DFT results

compound  symmetry  system  method  remark  result  lab value
orthorhombic AlMg2Ni2  Immm, #71  +2.25% shear strain between [001] and [100]  DFT-PBEsol  -  density of states within about 0.2 eV of the Fermi level 0.443 states/eV per atom; energy relative to the unstrained cell 1.175 meV/atom; shear stress 1.093 GPa  -
trigonal Rh3SbZn2  P-3m1, #164  -2.4% uniaxial strain along [11-20]  DFT (LDA)  -  volume 14.1 Å³ per atom  -
tetragonal ordered Al0.5In2.5Zr2  P4/mmm, #123  -  DFT-r2SCAN  -  density 7.324 g/cm³; mean distance to the nearest neighbour 3.121 Å; lattice constant a 3.125 Å; lattice constant c 22.42 Å; mean distance from the Al site to its 12 nearest neighbours 3.155 Å  -
rhombohedral perovskite potassium niobate  -  +2.25% shear strain between [11-20] and [1-100]  HSE06+BSE  -  binding energy of the lowest direct exciton 0.696 eV; energy of the lowest bright exciton 4.061 eV; refractive index at 589 nm with excitons 2.328  unstrained KNbO3 (Amm2): refractive index 2.23
tetragonal Ge2Ni2Yb  I4/mmm, #139  +1.5% uniaxial strain along [001]  WC  -  density of states within about 0.2 eV of the Fermi level 1.478 states/eV per atom  -
Ba3CaSe4  P4/mmm  -  DFT-PBEsol  -  volume 33.0 Å³ per atom  -
tetragonal CoFeNi2  I-4m2, #119  -  DFT-r2SCAN  -  volume 10.9 Å³ per atom  -
monoclinic GaInO3  P2/m, #10  -  DFT-PBEsol  -  density 4.340 g/cm³; mean distance to the nearest neighbour 1.864 Å; lattice constant a 5.039 Å; lattice constant b 3.289 Å; lattice constant c 10.74 Å; β of the conventional cell 91.91 °  -
trigonal As2Br2MoW  P3m1, #156  +2% biaxial strain in the (0001) plane, other dimensions held  evGW0@PBEsol  -  calculated band gap 0.89 eV  -
tetragonal CdNa2Se4Si  I-42m, #121  -  DFT-HSE06  -  mean electron effective mass 0.21 electron masses  -
orthorhombic CoFe5MnPt  Amm2, #38  at 2.5 GPa  PET-OMat-S (machine-learned potential)  -  volume 12.2 Å³ per atom  -
KCu3S2  R-3m  -  MACE-MPA-0 (machine-learned potential)  -  formation energy -0.31 eV per atom  -
hexagonal AlInS3  P6_3/mmc, #194  +1% biaxial strain in the (10-10) plane  DFT-PBEsol  doubtful  mean electronic relative permittivity 7.686; long-wavelength refractive index (mean over directions) 2.772  -
C6H18F2N2Pd  C2/m  -  DFT-HSE06  -  calculated band gap 4.34 eV  -
orthorhombic NiPdZr2  Pmc2_1, #26  -  DFT-r2SCAN  -  volume 17.8 Å³ per atom  -
monoclinic Co3PdTe8  C2/m, #12  -  DFT-r2SCAN  -  volume 23.8 Å³ per atom  -
monoclinic Bi2FeO6Ru  Cm, #8  -  DFT-PBEsol  -  net magnetic moment 0.49 μB per atom  -
InAlAs2  P3m1  -  rSCAN  -  calculated band gap 1.05 eV  -
triclinic As4Be2GeSi  P1, #1  -  DFT-HSE06  -  formation energy -0.26 eV per atom  -
rhombohedral NiPd3Sb6Sn2  R-3, #148  -  BEEF-vdW  -  density of states within about 0.4 eV of the Fermi level 0.438 states/eV per atom  -
WRu6Ti5  Cmmm  -  DFT-r2SCAN  -  elastic Debye temperature 467.8 K  -
hexagonal AgBiSr  P-6m2, #187  -  PET-MAD-S 1.6 (machine-learned potential)  -  formation energy -0.68 eV per atom  -
tetragonal BeHg2STe2  I-4m2, #119  -  DFT-HSE06  -  calculated band gap 0.90 eV  -
tetragonal Ca3In2O5Se  P4/mmm, #123  -  EV93  -  calculated band gap 1.49 eV  -
rhombohedral Cu4Fe3  R3, #146  +3% biaxial strain in the (10-10) plane  DFT-PBEsol  doubtful  energy relative to the unstrained cell 18.12 meV/atom  -
trigonal As2BaO8Ti  P-3, #147  +4.5% biaxial strain in the (0001) plane  DFT-r2SCAN  -  calculated band gap 3.02 eV  -
rhombohedral F3H6O3V  R3m, #160  -  LDA+U  -  hole mass (harmonic mean over directions) 4.746 m_e; largest spin moment on one atom 1.850 μB  -
PbS  I4/mmm  -  rev-vdW-DF2  -  calculated band gap 0.61 eV  PbS (phase not stated): band gap 0.41 eV (bulk crystal)
Hg2Cd3Se4Te  Imm2  -2% biaxial strain in the (100) plane  DFT-r2SCAN  -  lattice constant a 4.518 Å; lattice constant b 4.340 Å; lattice constant c 30.38 Å; density 6.589 g/cm³; mean distance to the nearest neighbour 2.668 Å; shortest distance from Cd to its first shell of neighbours 2.641 Å  -
cubic NV4  Pm-3m, #221  -1% biaxial strain in the (110) plane  r²SCAN+rVV10  -  density of states within about 0.2 eV of the Fermi level 1.070 states/eV per atom; energy relative to the unstrained cell -1.294 meV/atom; mean in-plane stress, positive in tension 0.875 GPa  -
orthorhombic Ag3F6Rb  Cmmm, #65  -  DFT-r2SCAN  -  calculated band gap 0.00 eV  -
tetragonal CoCuTi2  I4/mmm, #139  -  DFT-r2SCAN  -  density of states within about 0.2 eV of the Fermi level 0.772 states/eV per atom; spin polarisation near the Fermi level -0.93 %; shear modulus (Hill average) 57.93 GPa; Young's modulus (Hill average) 152.0 GPa; elastic constant C11 181.8 GPa; elastic constant C12 100.5 GPa  -